Calculated properties

[HSE06] ordered YSe0.25S1.75 (P1): density = 3.918 g/cm³, mean distance to the nearest neighbour = 2.525 Å, lattice constant a = 4.935 Å, lattice constant b = 7.876 Å, lattice constant c = 8.453 Å, mean distance from S to its nearest neighbour = 2.356 Å
[r2SCAN] K2MgSnS4 (I-42m): density = 2.893 g/cm³, mean distance to the nearest neighbour = 2.643 Å, lattice constant a = 7.807 Å, lattice constant c = 6.581 Å, mean distance from K to its 10 nearest neighbours = 3.337 Å
[r2SCAN+D3(BJ)] Ca2Mn3ReO16 (Cm): density = 3.534 g/cm³, mean distance to the nearest neighbour = 1.682 Å, lattice constant a = 14.51 Å, lattice constant b = 6.107 Å, lattice constant c = 10.05 Å, β of the conventional cell = 133.5 °
[r2SCAN] Pd6Pt2ZnCd3 (I4mm): density = 12.57 g/cm³, mean distance to the nearest neighbour = 2.744 Å, lattice constant a = 4.117 Å, lattice constant c = 22.30 Å, mean distance from Zn to its 12 nearest neighbours = 2.781 Å, mean distance from Cd to its 12 nearest neighbours = 2.828 Å
[r2SCAN] Ru5Ni6Co (Immm): density = 10.55 g/cm³, mean distance to the nearest neighbour = 2.533 Å, lattice constant a = 3.598 Å, lattice constant b = 7.441 Å, lattice constant c = 10.77 Å, mean distance from Ni to its 12 nearest neighbours = 2.572 Å
[r2SCAN] Ti8MoWRh6 (I4/mmm): density = 8.835 g/cm³, mean distance to the nearest neighbour = 2.665 Å, lattice constant a = 4.423 Å, lattice constant c = 24.59 Å, mean distance from Mo to its 8 nearest neighbours = 2.685 Å, mean distance from W to its 8 nearest neighbours = 2.685 Å
[rev-vdW-DF2] ordered Hf0.5Zr0.5TiSnS6 (P1): density = 4.172 g/cm³, mean distance to the nearest neighbour = 2.476 Å, lattice constant a = 6.817 Å, lattice constant b = 7.161 Å, lattice constant c = 9.363 Å, mean distance from Hf to its 6 nearest neighbours = 2.546 Å
[r2SCAN] Mo2Si3C5 (Imm2): density = 4.860 g/cm³, mean distance to the nearest neighbour = 1.920 Å, lattice constant a = 3.177 Å, lattice constant b = 15.29 Å, lattice constant c = 4.730 Å, mean distance from Mo to its 4 nearest neighbours = 2.062 Å
[r2SCAN] Pt2Ge (Pnma): density = 16.36 g/cm³, mean distance to the nearest neighbour = 2.456 Å, lattice constant a = 6.647 Å, lattice constant b = 3.520 Å, lattice constant c = 8.033 Å, mean distance from Pt to its 13 nearest neighbours = 2.927 Å
[r2SCAN] CsK3Te2Cl8I4 (P-4m2): density = 3.372 g/cm³, mean distance to the nearest neighbour = 2.919 Å, lattice constant a = 7.643 Å, lattice constant c = 10.93 Å, mean distance from Cs to its 12 nearest neighbours = 3.858 Å, mean distance from K to its 12 nearest neighbours = 3.834 Å
[r2SCAN] ordered VSe0.5S0.5 (Pmc21): density = 5.939 g/cm³, mean distance to the nearest neighbour = 2.367 Å, lattice constant a = 3.300 Å, lattice constant b = 5.870 Å, lattice constant c = 6.147 Å, mean distance from S to its 6 nearest neighbours = 2.511 Å
[r2SCAN] ordered Cs0.5K0.5TiO6I (C2): density = 3.965 g/cm³, mean distance to the nearest neighbour = 2.006 Å, lattice constant a = 13.81 Å, lattice constant b = 8.978 Å, lattice constant c = 5.182 Å, β of the conventional cell = 111.6 °
[r2SCAN] ordered BaSn2.75Ge0.25 (Imm2): density = 6.420 g/cm³, mean distance to the nearest neighbour = 3.099 Å, lattice constant a = 8.562 Å, lattice constant b = 13.50 Å, lattice constant c = 8.630 Å, mean distance from Ge to its 5 nearest neighbours = 3.007 Å
[r2SCAN] KFeS3 (R-3m): density = 2.968 g/cm³, mean distance to the nearest neighbour = 2.417 Å, lattice constant a = 6.072 Å, lattice constant c = 20.10 Å, mean distance from Fe to its 6 nearest neighbours = 2.223 Å
[r2SCAN+D3(BJ)] Ta3NbS8 (Imm2): density = 6.423 g/cm³, mean distance to the nearest neighbour = 2.462 Å, lattice constant a = 3.321 Å, lattice constant b = 24.10 Å, lattice constant c = 5.764 Å, mean distance from Ta to its 6 nearest neighbours = 2.466 Å
[r2SCAN] Sc6AlGaO (F-43m): density = 3.746 g/cm³, mean distance to the nearest neighbour = 2.386 Å, lattice constant a = 8.786 Å, mean distance from Ga to its 12 nearest neighbours = 3.106 Å, mean distance from Al to its 12 nearest neighbours = 3.106 Å
[r2SCAN] ordered Si0.25Ge0.75C (Cm): density = 5.300 g/cm³, mean distance to the nearest neighbour = 1.929 Å, lattice constant a = 31.83 Å, lattice constant b = 3.191 Å, lattice constant c = 5.525 Å, β of the conventional cell = 99.99 °
[r2SCAN] Sc5GeSe2S3 (C2/m): density = 4.017 g/cm³, mean distance to the nearest neighbour = 2.630 Å, lattice constant a = 11.85 Å, lattice constant b = 5.366 Å, lattice constant c = 7.511 Å, β of the conventional cell = 107.2 °
[r2SCAN] MnSn4Te4Se (I4): density = 6.141 g/cm³, mean distance to the nearest neighbour = 2.880 Å, lattice constant a = 9.748 Å, lattice constant c = 6.369 Å, mean distance from Te to its 6 nearest neighbours = 3.148 Å, mean distance from Se to its 6 nearest neighbours = 3.046 Å
[r2SCAN] InGaSbBi (I212121): density = 6.374 g/cm³, mean distance to the nearest neighbour = 2.746 Å, lattice constant a = 6.439 Å, lattice constant b = 6.440 Å, lattice constant c = 12.95 Å, mean distance from In to its 4 nearest neighbours = 2.858 Å
[PBEsol] CrIn2Se2S2 (Imma): density = 5.216 g/cm³, mean distance to the nearest neighbour = 2.485 Å, lattice constant a = 7.611 Å, lattice constant b = 7.870 Å, lattice constant c = 10.71 Å, mean distance from Se to its 4 nearest neighbours = 2.620 Å
[r2SCAN] Ta6NiGe2 (P-62m): density = 14.44 g/cm³, mean distance to the nearest neighbour = 2.606 Å, lattice constant a = 7.031 Å, lattice constant c = 3.464 Å, mean distance from Ta to its 2 nearest neighbours = 2.602 Å
[r2SCAN] Ba2Pb2TaNb3O12 (I4mm): density = 8.195 g/cm³, mean distance to the nearest neighbour = 2.192 Å, lattice constant a = 5.765 Å, lattice constant c = 16.35 Å, mean distance from Ta to its 6 nearest neighbours = 2.019 Å, mean distance from Nb to its 6 nearest neighbours = 2.047 Å
[r2SCAN] Y4Ni3RuGa (Cm): density = 6.639 g/cm³, mean distance to the nearest neighbour = 2.633 Å, lattice constant a = 10.22 Å, lattice constant b = 4.116 Å, lattice constant c = 8.888 Å, β of the conventional cell = 110.0 °